Computed values

Within DFT-r2SCAN, La4MgZn2Ga [R-3m] is found to have a bandwidth of hyperbolic dispersion of 0.00 eV and an average imaginary part of the interband relative permittivity (800–2500 nm) of 30.
Ta5Zn [Cmmm] was studied in DFT-r2SCAN, where its bandwidth of hyperbolic dispersion equals 0.00 eV and its average imaginary part of the interband relative permittivity (800–2500 nm) equals 45.
Zr6Rh5Pt [Immm] was studied in DFT-r2SCAN, where its bandwidth of hyperbolic dispersion equals 0.00 eV and its average imaginary part of the interband relative permittivity (800–2500 nm) equals 42.
Within DFT-r2SCAN, YMgAu4 [C2/m] is found to have a bandwidth of hyperbolic dispersion of 0.00 eV and an average imaginary part of the interband relative permittivity (800–2500 nm) of 23.
LaCu9Al4 [I4/mcm] was studied in DFT-r2SCAN, where its bandwidth of hyperbolic dispersion equals 0.00 eV and its average imaginary part of the interband relative permittivity (800–2500 nm) equals 47.
Within DFT-r2SCAN, Sc4PtZn3 [Pmmm] is found to have a bandwidth of hyperbolic dispersion of 0.00 eV and an average imaginary part of the interband relative permittivity (800–2500 nm) of 26.
Within DFT-r2SCAN, Y4Pt5Zn [C2/m] is found to have a bandwidth of hyperbolic dispersion of 0.00 eV and an average imaginary part of the interband relative permittivity (800–2500 nm) of 42.
La2Mg3Cu2Al [Cm] was studied in DFT-r2SCAN, where its bandwidth of hyperbolic dispersion equals 0.00 eV and its average imaginary part of the interband relative permittivity (800–2500 nm) equals 39.
HfTaNb4 [C2/m] was studied in DFT-r2SCAN, where its bandwidth of hyperbolic dispersion equals 0.00 eV and its average imaginary part of the interband relative permittivity (800–2500 nm) equals 40.
SrRhZnSn2 [P4/nmm] was studied in DFT-r2SCAN, where its bandwidth of hyperbolic dispersion equals 0.00 eV and its average imaginary part of the interband relative permittivity (800–2500 nm) equals 30.
Within r2SCAN+rVV10, La5As4Br [I4/m] is found to have a bandwidth of hyperbolic dispersion of 0.00 eV and an average imaginary part of the interband relative permittivity (800–2500 nm) of 1.2.
Sr4Sn2Bi5 [P2/m] was studied in r2SCAN+rVV10, where its bandwidth of hyperbolic dispersion equals 0.00 eV and its average imaginary part of the interband relative permittivity (800–2500 nm) equals 29.
Mg2Ag6Sn [C2/m] was studied in DFT-r2SCAN, where its bandwidth of hyperbolic dispersion equals 0.00 eV and its average imaginary part of the interband relative permittivity (800–2500 nm) equals 43.
MgCu8Ga3 [P3m1] was studied in DFT-r2SCAN, where its bandwidth of hyperbolic dispersion equals 0.00 eV and its average imaginary part of the interband relative permittivity (800–2500 nm) equals 65.
Within DFT-r2SCAN, Sc2Fe3Cu [P6_3/mmc] is found to have a bandwidth of hyperbolic dispersion of 0.00 eV and an average imaginary part of the interband relative permittivity (800–2500 nm) of 46.
Within DFT-r2SCAN, ordered Mg4.5Zn0.5In [P4/mmm] is found to have a bandwidth of hyperbolic dispersion of 0.00 eV and an average imaginary part of the interband relative permittivity (800–2500 nm) of 50.
TiMnFe [Imma] was studied in DFT-r2SCAN, where its bandwidth of hyperbolic dispersion equals 0.00 eV and its average imaginary part of the interband relative permittivity (800–2500 nm) equals 41.
La2PdCuGe4 [Amm2] was studied in DFT-r2SCAN, where its bandwidth of hyperbolic dispersion equals 0.00 eV and its average imaginary part of the interband relative permittivity (800–2500 nm) equals 40.
Within DFT-r2SCAN, TiPd8 [I4/mmm] is found to have a bandwidth of hyperbolic dispersion of 0.00 eV and an average imaginary part of the interband relative permittivity (800–2500 nm) of 46.
ordered PdSn0.5Si0.5 [P2_1/m] was studied in DFT-r2SCAN, where its bandwidth of hyperbolic dispersion equals 0.00 eV and its average imaginary part of the interband relative permittivity (800–2500 nm) equals 30.
Pd8CuP2 [C2/m] was studied in DFT-r2SCAN, where its bandwidth of hyperbolic dispersion equals 0.00 eV and its average imaginary part of the interband relative permittivity (800–2500 nm) equals 38.
Within r2SCAN+rVV10, Ag4SnTe5 [I4/m] is found to have a bandwidth of hyperbolic dispersion of 0.00 eV and an average imaginary part of the interband relative permittivity (800–2500 nm) of 26.
CaNi4Ge [Cmmm] was studied in DFT-r2SCAN, where its bandwidth of hyperbolic dispersion equals 0.00 eV and its average imaginary part of the interband relative permittivity (800–2500 nm) equals 49.
Ba2Pd4SnBi3 [P-4m2] was studied in r2SCAN+rVV10, where its bandwidth of hyperbolic dispersion equals 0.00 eV and its average imaginary part of the interband relative permittivity (800–2500 nm) equals 29.
Sr6Ag5Sn [Cmmm] was studied in DFT-r2SCAN, where its bandwidth of hyperbolic dispersion equals 0.00 eV and its average imaginary part of the interband relative permittivity (800–2500 nm) equals 30.
Ti2Nb5Ru [Pbam] was studied in DFT-r2SCAN, where its bandwidth of hyperbolic dispersion equals 0.00 eV and its average imaginary part of the interband relative permittivity (800–2500 nm) equals 50.
Within DFT-r2SCAN, Ti4NbN4 [I4/m] is found to have a bandwidth of hyperbolic dispersion of 0.00 eV and an average imaginary part of the interband relative permittivity (800–2500 nm) of 42.
perovskite calcium ruthenium trioxide was studied in DFT-r2SCAN, where its bandwidth of hyperbolic dispersion equals 0.00 eV and its average imaginary part of the interband relative permittivity (800–2500 nm) equals 5.1.
Ba2AuAl4Si3 [P-4m2] was studied in DFT-r2SCAN, where its bandwidth of hyperbolic dispersion equals 0.18 eV and its average imaginary part of the interband relative permittivity (800–2500 nm) equals 32.
Within DFT-r2SCAN, MnNiPtAl [I-4m2] is found to have a bandwidth of hyperbolic dispersion of 0.00 eV and an average imaginary part of the interband relative permittivity (800–2500 nm) of 16.
SrPt2Al [Pnma] was studied in DFT-r2SCAN, where its bandwidth of hyperbolic dispersion equals 0.00 eV and its average imaginary part of the interband relative permittivity (800–2500 nm) equals 33.
VFe4Ni3 [Immm] was studied in DFT-r2SCAN, where its bandwidth of hyperbolic dispersion equals 0.00 eV and its average imaginary part of the interband relative permittivity (800–2500 nm) equals 44.